| Crystal | Symmetry | Case | Method | Remark | Result |
|---|---|---|---|---|---|
| 4H-SiC | P63mc | As on Si's site next to a vacancy of C, in its lowest form at each charge | HSE06 hybrid DFT | not checked against measurements | ΔEf (q = -1, EF = E_VBM) at a hydrostatic volume change ΔV/V0 = -1.5% 18 meV; ΔEf (q = -1, EF = E_VBM) at a hydrostatic volume change ΔV/V0 = +1.5% -27 meV; strain-induced shift in formation energy under -2% in-plane biaxial strain on (001), q = -1, EF = E_VBM -242 meV; change in defect formation energy at -1% strain under uniaxial stress along [100] for charge state -1, most favorable orientation, Fermi level at the VBM -210 meV; change in defect formation energy at +1% strain under uniaxial stress along [100] for charge state -1, most favorable orientation, Fermi level at the VBM -149 meV |
| diamond cubic Si | No. 227 | complex of Ni at an interstitial site and substitutional B, in its lowest form at each charge | HSE06 hybrid DFT | - | ΔEf (q = -1, EF = E_VBM) at a hydrostatic volume change ΔV/V0 = -1.5% -139 meV; ΔEf (q = -1, EF = E_VBM) at a hydrostatic volume change ΔV/V0 = +1.5% 132 meV; ΔEf at -2% biaxial strain in the (001) plane, lowest-energy defect orientation, q = -1, EF = E_VBM -347 meV; change in defect formation energy at -1% strain under uniaxial stress along [110] for charge state -1, most favorable orientation, Fermi level at the VBM -132 meV; change in defect formation energy at +1% strain under uniaxial stress along [110] for charge state -1, most favorable orientation, Fermi level at the VBM 8 meV |
| m-HfO2 | - | complex of a Hf vacancy and Hf-site W, in its lowest form at each charge | HSE06 hybrid DFT | the supercell may bias an open shell's anisotropy; not checked against measurements | ΔEf (q = -3, EF = E_VBM) at a hydrostatic volume change ΔV/V0 = -1.5% 53 meV; ΔEf (q = -3, EF = E_VBM) at a hydrostatic volume change ΔV/V0 = +1.5% -28 meV; strain-induced shift in formation energy under +2% in-plane biaxial strain on (001), q = -3, EF = E_VBM -338 meV; strain-induced shift in formation energy for charge state q = -3 with EF at the valence band maximum, uniaxial stress along [100], ε = -1% 132 meV; strain-induced shift in formation energy for charge state q = -3 with EF at the valence band maximum, uniaxial stress along [100], ε = +1% -141 meV |